{"formula": "Si2ON2", "sg": "Cmc21", "case": "phosphorus in an interstitial position, chemical potentials referenced to the elemental phases", "xc": "HSE06", "remark": "a lower state may be missing; not checked against measurements", "defect formation energy at the valence band maximum (q = -1) [eV]": 8.42, "defect formation energy at the valence band maximum (q = -3) [eV]": 19.44}
{"formula": "bare (0001) face of ruthenium", "case": "methoxo(methyl)bis(methylcyclopentadienyl)hafnium adsorbed on a full inhibitor layer of pyridine (bound by pyridine → pyridine*; 2.5 per nm²), less one molecule per cell,, 1.57 nm² supercell, gas pressure 10 Pa", "xc": "transition-state theory on optB88-vdW//r2SCAN+rVV10", "remark": "not checked against measurements; with estimated vibrations", "common logarithm of the fraction of sites occupied by the intact molecule at equilibrium at 250 °C, disregarding reactions": -4.1}
{"formula": "NO adsorbed on amorphous Si3N4 with 4.3 NH2 and 4.3 NH per nm²", "case": "coverage 0.86 per nm², intact", "xc": "r2SCAN+rVV10", "remark": "one small patch, and a learned potential made the glass; the surface is metastable, as it has a lower form", "net atoms-in-molecules (Bader) charge on the adsorbate [e]": -0.14, "vacuum level shift upon adsorption [eV]": 0.19, "magnitude of the net Hirshfeld spin moment on the adsorbate [μ_B]": 0.98}
{"formula": "2H-WS2 (P63/mmc) with V on 4.17% of the W sites (7.7×10²⁰ cm⁻³)", "case": "bulk layered crystal, periodic array of neutral dopants, at the undoped r2SCAN+rVV10 lattice, no spin-orbit coupling", "xc": "TASK on r2SCAN+rVV10 geometries", "remark": "not checked against measurements", "band velocity at E_F normalised to the undoped value after correction for band folding by the dopant array": 0.97, "retained spectral weight (unfolded band, Fermi surface) [%]": 86, "contribution of vanadium orbitals to the band on the Fermi surface (FS) [%]": 12, "percentage contribution of the replaced atom to the undoped band at the Fermi level [%]": 2.8}
{"formula": "Cl-terminated (-111) surface of monoclinic HfO2 with 9.2 Cl atoms per nm²", "case": "top Hf atom (originally bonded to 4 O and 3 Cl) carrying 2 CH3CN, 1.31 nm² surface cell", "xc": "r2SCAN+rVV10", "remark": "a state may be metastable; includes the strain of a crowded layer", "q_Bader(Hf) [e]": 2.54, "combined Bader charge of the ligands [e]": 0.10, "outward displacement of the Hf atom [Å]": 4.79, "minimum Hf-surface bond length [Å]": 2.55, "remaining surface coordination of the Hf atom, ligands excluded": 1}
{"formula": "La2PBr2", "sg": "P-3m1", "case": "r2SCAN-relaxed structure", "xc": "PBEsol + Boltzmann transport with a constant relaxation time", "remark": "the same calculation in r2SCAN missed its lab check on Hall coefficients for a constant mean free path; without dispersion, so weakly bound layers or chains may lie too far apart; so anisotropic that a polycrystal's value can lie far from the mean; numerically unsure, as it hardly conducts in one direction", "ordinary low-field Hall coefficient R_H for B ∥ a at 295 K (negative for electrons) [×10⁻¹⁰ m³/C]": -8.22, "ordinary Hall coefficient R_0 in the low-field limit (T = 295 K, H ∥ c, negative for electrons) [×10⁻¹⁰ m³/C]": -7.66, "orientationally averaged weak-field ordinary Hall coefficient at 295 K [×10⁻¹⁰ m³/C]": -8.03}
{"formula": "GaP", "sg": "F-43m", "case": "titanium replacing gallium at the intrinsic stacking fault on the (111) plane, q = +1, with respect to the same defect in the bulk on the polar fault's low-energy side", "xc": "PBEsol on rescaled r2SCAN geometries (VASP)", "remark": "not checked against measurements; uncertain by about 0.005 eV from the potential step across the fault", "E_seg (hexagonal stacking, 0.4 Å from the fault midplane toward the cation face) [eV]": -0.083, "relative energy of the site in a hexagonally stacked layer 2.8 Å from the fault centre towards the anion-terminated face [eV]": -0.062}
{"formula": "amorphous SiO2 bearing 4.1 Si-CH3 per nm², with adsorbed MoCl5", "case": "adsorbed as the whole molecule, 0.69 per square nanometre", "xc": "ωB97M-V//r2SCAN+rVV10", "remark": "not checked against measurements; one small patch, and a learned potential made the glass", "energy of adsorption, negative when adsorption is favorable [eV]": -0.61}
{"formula": "rutile TiO2", "sg": "P42/mnm", "case": "copper incorporated on the titanium sublattice, charge +2, spin 5/2, about C1 symmetry, nucleus: O with 2 Ti at 1.89 to 1.99 Å and 1 Cu at 1.96 Å, 1.96 Å from the atom with the most spin, mean of 2 alike", "xc": "r2SCAN on HSE06 geometries", "remark": "a lower, rearranged state exists", "quadrupolar coupling constant χ of oxygen-17 [MHz]": -4.45, "site spin magnetisation (Voronoi-cell integration) [electrons]": 0.172}
{"formula": "transition state of the gas-phase ligand exchange Zn(CH3)2 + Zn(C2H5)2 → Zn(C2H5)(CH3) + Zn(C2H5)(CH3)", "case": "along the singlet reaction coordinate", "xc": "ωB97X-D3(BJ)", "Zn-C distance (longer forming bond) [Å]": 2.23, "Zn-C Mayer bond order (longer forming bond)": 0.44}
{"formula": "hexagonal YPdAl", "sg": "P-62m", "case": "r2SCAN-relaxed structure", "xc": "LAK + Boltzmann transport with a constant mean free path", "remark": "not checked against measurements", "transverse orbital magnetoresistance Δρ/ρ at Bλ = 100 T nm (averaged over three axes) [%]": 2.7, "transverse orbital magnetoresistance Δρ/ρ at Bλ = 1000 T nm (averaged over three axes) [%]": 60, "longitudinal orbital MR (three-axis average, field × mean free path = 100 T nm) [%]": 1.4, "longitudinal orbital MR (three-axis average, field × mean free path = 1000 T nm) [%]": 26}
{"formula": "AlMe2(OiPr) adsorbed on bare Ir(111)", "case": "adsorbed as the whole molecule, 0.98 per square nanometre", "xc": "r2SCAN+rVV10", "remark": "this method missed its lab check; partly dissociated, with a bond stretched by over 18%; counts from the monomer, though the vapour can be largely dimers", "energy of adsorption, negative when adsorption is favorable [eV]": -2.92}
{"formula": "Al8Mo3", "sg": "C2/m", "case": "Al-rich by 0.2 at.%, β = 101°", "xc": "RPBE + transition-state theory with r2SCAN vibrations", "remark": "the same calculation in r2SCAN missed its lab check on diffusion in compounds; a lower path may exist", "local Arrhenius slope at 300 °C, as an activation energy, of the net-transport (not tracer) diffusivity of Al in the b direction [eV]": 3.11, "base-10 logarithm of the net-transport diffusion coefficient of aluminum along [010], as distinct from its tracer value, in cm²/s at 100 °C": -42.2, "base-10 logarithm of the net-transport diffusion coefficient of aluminum along [010], as distinct from its tracer value, in cm²/s at 300 °C": -27.5, "base-10 logarithm of the net-transport diffusion coefficient of aluminum along [010], as distinct from its tracer value, in cm²/s at 400 °C": -23.5}
{"formula": "2H-MoS2", "sg": "P63/mmc", "case": "antimony incorporated on the molybdenum sublattice", "xc": "HSE06", "remark": "this method missed its lab check", "most positive stable charge [e]": 0.00, "lower end of the stable charge-state range [e]": -1}
{"formula": "Mo(110) surface with a 1/2 ML (2×1) oxygen overlayer in threefold sites", "case": "Sn atom (bonded to 4 N, and to 2 O of the surface) of intact adsorbed Sn(NMe2)4, surface coverage 0.89 nm⁻²", "xc": "PBEsol ΔSCF on r2SCAN+rVV10 geometries", "remark": "not checked against measurements", "core-level Sn 3d5/2 binding-energy shift (relative to Sn bonded to 4 N in gaseous Sn(NMe2)4, after adding the adsorbate-free surface's work function) [eV]": -0.23}
{"formula": "SiH adsorbed on the W(110) surface", "xc": "RPBE//rev-vdW-DF2", "remark": "the same calculation in rev-vdW-DF2 missed its lab check", "energy of formation from SiH4(g) and H2(g) [eV]": -1.40}